First-principles data

When the band of the O-H stretch of weakly hydrogen-bonded OH bonded to Ga and In (one mode per cell) at the reacting site after the step O-SiH2(NEt2)* + H2O → O-SiH2(OH)* + HNEt2 (earlier: SiH2(NEt2)2 binds at O-H and loses NEt2 as HNEt2) on amorphous InGaZnO4 with 6.9 OH per nm² (1.2 nm² cell) is calculated with r²SCAN+rVV10 (remark: such values missed their lab check in r2SCAN+rVV10; one small patch, and a learned potential made the glass; the product may have lower forms; rough for a hydrogen-bonded group), the anharmonic wavenumber (Morse estimate) is 3497 cm-1.

We ran PBE0-D3(BJ) on r²SCAN+rVV10 geometries on the reaction Ge-S + H2 → Ge-H + H-S of one molecule with one Ge-S bond in glassy GeS2 (a single typical 2.26 Å bond between the attacked Ge (bound to 4 S) and the leaving S (bound to 2 Ge, bond angle 82°)) (remark: not checked against measurements; a learned potential made the glass) and found that its energy of the molecule beside the bond before it reacts (relative to the free gas and the empty glass) is 0.20 eV.

When an Co atom inserted into amorphous TiSi2O6 (+1 charge state, Fermi level at the middle of the gap, averaged over supercells using the most stable site in each) is calculated with PBEsol on r²SCAN geometries (remark: not checked against measurements; a learned potential made the glass; charge or spin leaves the guest in some cells; the glass settled further in some cells), the solution energy (against bulk Co) is 1.69 eV and the solution energy (against a free Co atom) is -4.13 eV.

When the V_O + 2H defect close to the β-Ga2O3(-201)/amorphous SiO2 interface (site 1.0 Å deep in the β-Ga2O3 layer from interface 1) is calculated with HSE (remark: one site in one model; includes a wider rearrangement of the stack; its depth differs with its charge; this method missed its lab check), the transition level above valence band of β-Ga2O3 (+2/0) is 3.34 eV.

When F_{C}–Mg_{Si} in 4H-silicon carbide (4H polytype, charge 0, spin 1/2, on the hexagonal site of C and the quasi-cubic site of Si, about C1 symmetry, nucleus: Si with 4 C at 1.87 to 1.90 Å, 3.11 Å from the atom with the most spin) is calculated with HSE (remark: this charge is never the stable one; the isotropic part lacks core polarization), the principal ²⁹Si hyperfine value (smallest in size) is -17.0 MHz, the principal ²⁹Si hyperfine value (middle in size) is -17.6 MHz and the principal ²⁹Si hyperfine value (largest in size) is -20.4 MHz.

When InN (space group P63mc) with 2.78% S occupancy of the N sites (8.9×10²⁰ S atoms per cm³) (periodic dopants in the neutral charge state, lattice vectors of the r2SCAN-relaxed undoped host, spin-orbit effects omitted) is calculated with r²SCAN (remark: not checked against measurements), the shift of the valence band edge on doping (aligned at the host's cores) is -0.040 eV, the spectral weight kept by the valence band edge is 97 % and the share of the valence band edge on S is 0.8 %.

When the etch step HF(g) → F (on 1 W) + H (on 1 N) (HF splitting its H-F bond, starting over W and N) on bare tetragonal W2N(001), of the β-Mo2N type (simulation cell with a 1.46 nm² cross-section parallel to the surface) is calculated with r²SCAN+rVV10 (remark: not checked against measurements; the surface is metastable, as it has a lower form), the reaction energy (from the separated reactants to the product) is -1.84 eV.

We ran RPBE at r²SCAN's lattice on Be_{In}–O_{P} in zinc-blende indium phosphide (charge 0, C3v symmetry, local vibrational mode: the 2nd highest of 8, 2-fold degenerate) and found that its harmonic wavenumber (64-site cell, one k-point) is 399 cm-1.

We ran PBEsol (partly with r²SCAN force constants) + T-matrix and Boltzmann transport on the point defect Li_{i} in diamond (carbon) (charge-neutral paramagnetic centers with 1 unpaired electron, N_def = 1×10^20 cm^-3) (remark: the same calculation in r2SCAN missed its lab check; leaves out scattering by the defect's spin or reorientation; from a small supercell, whose images affect the defect strongly) and found that its mean phonon-defect scattering rate (4 THz) is 0.18 ns⁻¹, its mean phonon-defect scattering rate (6 THz) is 1.0 ns⁻¹, its mean phonon-defect scattering rate (8 THz) is 4.0 ns⁻¹, its mean phonon-defect scattering rate (12 THz) is 45 ns⁻¹, its mean phonon-defect scattering rate (16 THz) is 100 ns⁻¹ and its mean phonon-defect scattering rate (24 THz) is 100 ns⁻¹.

When the bound Ar–vacancy pair, with the vacancy on the Ti site, in TiAlN2 (I4_1/amd) (Ar next to 6 N and 7 Ti and 5 Al, one Al atom moved from its own site to a site of Ti, including the vacancy's formation, Ar taken from Ar gas, removed Ti referred to the pure element) is calculated with r²SCAN+rVV10 on rescaled r²SCAN geometries (remark: not checked against measurements), the solution energy (without zero-point energy) is 10.93 eV and the solution energy (with zero-point energy from r2SCAN) is 10.99 eV.

We ran r²SCAN ΔSCF on r²SCAN+rVV10 geometries on a surface Zr atom (bonded to 7 O, and to O of the adsorbate; 1.2 Å below the adsorbate-free surface's top heavy atom) beside intact adsorbed CoCp(CO)2 on hydroxylated monoclinic ZrO2(-111), with 4.5 bridging OH per nm² (coverage 0.75 per nm²) (remark: its lab check passed, but had no case like this; its calibration, in a metal, may not carry over; less sure, as electrons probably drifted into a level that the hole pulls down; less sure for a transition metal in a compound) and found that its core-level Zr 3d5/2 binding energy (from the vacuum level of the adsorbate-free surface, calibrated to one measured line) is 186.59 eV.

When a 5-atom Sb cluster on bare MgO(100) (lowest flat-lying form) is calculated with r²SCAN+rVV10 (remark: the flat form isn't level), the shortest Sb-Sb distance within the cluster is 2.70 Å, the shortest distance to a surface O atom is 2.25 Å, the net Bader charge on the cluster is -0.24 e, the net Hirshfeld spin moment on the cluster is 0.7 μB and the adhesion energy against the free cluster frozen in this shape (positive if bound) is 1.58 eV.

We ran harmonic transition-state theory on optB88-vdW//rev-vdW-DF2 on the dissociation of adsorbed CH3CH2I into adsorbed C2H5 and I on (CH3)3CN-precovered Mo(110) (2.9 (CH3)3CN per nm²) (1.75 nm² of surface per periodic cell) (remark: the same calculation in rev-vdW-DF2 missed its lab check on clean surfaces' barriers) and found that its log10 of the forward rate constant in s⁻¹ (200 °C) is 9.6, its log10 of the forward rate constant in s⁻¹ (300 °C) is 10.1, its log10 of the forward rate constant in s⁻¹ (400 °C) is 10.5 and its log10 of the backward rate constant in s⁻¹ (300 °C, per site at unit coverages) is -5.8.

We ran r²SCAN on Mg-for-Mo substitution in amorphous MoN (avg. over sites) (remark: not checked against measurements; a learned potential made the glass; only 1 site gave a value; sites were chosen for an easy hop of the host's atom) and found that its binding energy to a neighbouring Mo vacancy (positive if they attract) is 0.59 eV and its activation energy of the vacancy hop relative to Mo's own (barrier difference less binding) is -1.53 eV.

When an H on metal at an O vacancy holding one H (charge -1; with two electrons trapped on metals) in amorphous In-Ga-Zn oxide (In:Ga:Zn = 3:2:1) is calculated with r²SCAN (remark: such values missed their lab check, which had only other elements; a learned potential made the glass; most sites may ionize in a larger cell; some sites include a lasting rearrangement of the glass; most sites are probably less stable than at charge +1), the size of the quadrupole coupling C_Q of ²H (mean over 32 sites) is 0.064 MHz, the size of the quadrupole coupling C_Q of ²H (lowest of 32 sites) is 0.023 MHz, the size of the quadrupole coupling C_Q of ²H (highest of 32 sites) is 0.102 MHz, the scatter (1σ) of the size of the quadrupole coupling C_Q of ²H (over 32 sites) is 0.016 MHz, the size of the quadrupole coupling C_Q of ²H (mean over the 3 sites where it's bonded to 2 Ga) is 0.068 MHz and the size of the quadrupole coupling C_Q of ²H (mean over the 7 sites where it's bonded to 1 Ga and 1 Zn) is 0.077 MHz.

We ran HSE06 on r²SCAN geometries on an In atom (neighbours O at 2.07, 2.12 and 2.17 Å; H at 1.73 Å; nearest metal Zn at 3.23 Å; 1.73 Å from the defect) at an O vacancy holding one H (charge -1; as H on metal; the missing O was bonded to 3 In and 1 Zn; nearest metals Zn at 1.8 Å, In at 1.9 Å, Zn at 2.0 Å, In at 2.8 Å and In at 3.7 Å) in amorphous InZnO_x (In/Zn = 1/3) (remark: such values missed their lab check, which had only other elements; a learned potential made the glass; it may ionize in a larger cell; metals trap two of the electrons, and in HSE06 such forms are almost never as stable as charge +1; includes a lasting rearrangement of the glass) and found that its quadrupole coupling C_Q of ¹¹⁵In is 487 MHz and its field-gradient asymmetry η is 0.82.

When an ordered monolayer of the phosphonic acid C6H7O3P (R-PO(OH)2 → RPO3H* + ½ H2, R = phenyl) on bare Nb(110) surface (grafting density 3.72 molecules/nm², 2 per simulation cell) is calculated with BEEF-vdW on rev-vdW-DF2 geometries (remark: not checked against measurements; a ring has leant over, and binds through its carbons; a proton has passed between the heads, so the equation gives their average form), the reaction energy per molecule (from the uncoated surface and the gas, negative if favourable) is -2.77 eV.

When a 6-atom manganese cluster supported on clean CoSi2(111) with Si-Co-Si trilayer termination (adsorption only, no surface reaction) is calculated with r²SCAN+rVV10 (remark: this method missed its lab check; a larger cell may hold a lower, longer shape; the flat form isn't level), the energy of the heaped or upright form less the flat-lying form is 0.69 eV.

We ran B3LYP-D4/C-PCM on the intermediate of the Si(OH)3-OSiH3 + H3PO4 reaction (SiO2 cluster model, Si–O cleavage, in water) (4 further explicit waters, etchant at 1 mol/L, associative path; at this point: adduct) and found that its Si-O distance (bond to the leaving group) is 1.732 Å.

When gaseous MgH(NEt2)⁻ (doublet, anion of: (diethylamido)hydridomagnesium) is calculated with ωB97X-D3(BJ) (remark: the ion is at best metastable), the zero-point energy is 3.861 eV.

When a neutral Ga atom on Si's site in H/Si(001)-(2×1) surface subjected to −3.0% in-plane biaxial strain (calculated in a cell of 2.22 square nanometers) is calculated with RPBE//r²SCAN+rVV10 (remark: r2SCAN+rVV10 missed its lab check), the segregation energy from the ninth atomic layer to the sixth atomic layer (negative if favourable) is 0 eV and the segregation energy from the ninth atomic layer to the top atomic layer, with that site's H gone to the gas as ½ H2 (negative if favourable) is -0.14 eV.

We ran PBE0-D3(BJ) on r²SCAN+rVV10 geometries on the reaction Si-O + H2 → Si-H + H-O of one molecule with one Si-O bond in glassy ZrSiO4 (a single typical 1.64 Å bond between the attacked Si (bound to 4 O) and the leaving O (bound to 2 Si, bond angle 120°)) (remark: a learned potential made the glass) and found that its theoretical gap of the cell at Γ (before the molecule comes) is 6.26 eV, its theoretical gap of the cell at Γ (with the molecule beside it, before it reacts) is 6.25 eV and its theoretical gap of the cell at Γ (in the product) is 6.27 eV.

When Ga on Al's site next to N on O's site in alpha-Al2O3 (R-3c) (in its lowest form at each charge) is calculated with HSE (remark: not checked against measurements), the relaxation volume (charge 0) is 5.2 Å³.

When Si2H6* → 2 SiH3* on Si-terminated NbSi2(10-12) with 3.9 N(CH3)2/nm² preadsorbed (1.53 nm² of surface per periodic cell) is calculated with optB88-vdW//rev-vdW-DF2 (remark: not checked against measurements; the layer rearranges into a higher form than its reference, and a lower one may exist; an adsorbed state may be short-lived), the reaction energy (each species adsorbed separately) is -0.69 eV.